Relaxed structures from a DFT study of the reaction NiCl2* → NiCl* + Cl* on Si-terminated NiSi2(111) precovered with 8.7 Cl per nm²

They can include metastable forms and reference structures, such as a clean host or a free molecule. Learned potentials proposed many of the starting structures, and made any amorphous part.

A slab (Cl10Ni36Si72), relaxed in rev-vdW-DF2 with the first 54 atoms held:
118
Lattice="11.5344 0 0 -5.7672 9.9891 0 0 0 27.5" pbc="T T F"
Si 0 2.22 6
Si 3.845 2.22 6
Si 7.69 2.22 6
Si -1.922 5.55 6
Si 1.922 5.55 6
Si 5.767 5.55 6
Si -3.845 8.879 6
Si 0 8.879 6
Si 3.845 8.879 6
Ni 1.922 1.11 6.785
Ni 5.767 1.11 6.785
Ni 9.612 1.11 6.785
Ni 0 4.44 6.785
Ni 3.845 4.44 6.785
Ni 7.69 4.44 6.785
Ni -1.922 7.769 6.785
Ni 1.922 7.769 6.785
Ni 5.767 7.769 6.785
Si 0 0 7.57
Si 3.845 0 7.57
Si 7.69 0 7.57
Si -1.922 3.33 7.57
Si 1.922 3.33 7.57
Si 5.767 3.33 7.57
Si -3.845 6.659 7.57
Si 0 6.659 7.57
Si 3.845 6.659 7.57
Si 1.922 1.11 9.139
Si 5.767 1.11 9.139
Si 9.612 1.11 9.139
Si 0 4.44 9.139
Si 3.845 4.44 9.139
Si 7.69 4.44 9.139
Si -1.922 7.769 9.139
Si 1.922 7.769 9.139
Si 5.767 7.769 9.139
Ni 0 0 9.924
Ni 3.845 0 9.924
Ni 7.69 0 9.924
Ni -1.922 3.33 9.924
Ni 1.922 3.33 9.924
Ni 5.767 3.33 9.924
Ni -3.845 6.659 9.924
Ni 0 6.659 9.924
Ni 3.845 6.659 9.924
Si 0 2.22 10.709
Si 3.845 2.22 10.709
Si 7.69 2.22 10.709
Si -1.922 5.55 10.709
Si 1.922 5.55 10.709
Si 5.767 5.55 10.709
Si -3.845 8.879 10.709
Si 0 8.879 10.709
Si 3.845 8.879 10.709
Si -1.899 3.317 12.278
Si 1.945 3.304 12.3
Si 5.794 3.305 12.301
Si -3.825 6.638 12.292
Si 0.029 6.638 12.292
Si 3.869 6.643 12.315
Si -5.745 9.982 12.295
Si -1.899 9.974 12.3
Si 1.951 9.985 12.297
Ni 0.01 2.21 13.035
Ni 3.871 2.192 13.036
Ni 7.73 2.212 13.04
Ni -1.897 5.537 12.989
Ni 1.938 5.515 13.044
Ni 5.801 5.514 13.044
Ni -3.821 8.866 13.032
Ni 0.028 8.867 13.032
Ni 3.87 8.891 13.061
Si 1.926 1.105 13.824
Si 5.811 1.106 13.823
Si 3.869 4.408 13.832
Si -1.897 7.745 13.825
Si 1.943 7.743 13.785
Si 5.796 7.743 13.788
Si 9.641 1.114 13.924
Si 0.007 4.416 13.887
Si 7.735 4.418 13.888
Si -1.882 5.543 15.362
Si 0.003 2.199 15.486
Si 3.887 2.157 15.524
Si 7.769 2.201 15.492
Si 1.934 5.458 15.525
Si 5.839 5.459 15.528
Si -3.793 8.82 15.488
Si 0.032 8.821 15.489
Si 3.888 8.794 15.527
Ni 1.955 7.677 16.016
Ni 5.821 7.678 16.019
Ni 1.95 1.068 16.059
Ni 5.824 1.068 16.059
Ni 3.887 4.367 16.078
Ni -1.88 7.716 16.087
Ni 9.657 0.974 16.202
Ni -0.033 4.415 16.174
Ni 7.808 4.417 16.177
Si 3.887 6.579 16.916
Si -5.646 9.85 16.929
Si 1.891 9.852 16.919
Si 1.931 3.278 16.991
Si 5.839 3.28 16.99
Si -3.799 6.636 16.997
Si 0.036 6.632 16.99
Si -1.883 9.941 16.963
Si -1.879 4.007 17.589
Cl 9.654 1.966 18.26
Cl 3.889 0.001 19.032
Cl 3.886 6.637 18.982
Cl 0.352 6.845 19.02
Cl 7.426 6.847 19.029
Cl -5.56 9.772 18.999
Cl 1.803 9.769 18.989
Cl 1.928 3.258 19.065
Cl 5.844 3.257 19.063
Cl -1.878 4.67 19.56
